Computed values

Compound & Symmetry & Case & Method & Heat of formation [eV/atom] & measured \\
\hline
Be7 Cd24 O32 Pb1 & #8 & - & hybrid DFT (HSE06) & -1.35 & - \\
CaCN2 & R-3m & - & r²SCAN+rVV10 & -1.06 & formation enthalpy = -352 kJ/mol, or -0.912 eV/atom (298 K) \\
TmMoO4 & P-1 & - & DFT (r2SCAN) & -2.91 & - \\
HfGeO$_{4}$ (hafnium germanate) & #141 & spin polarization neglected & DFT (r2SCAN) & -2.81 & - \\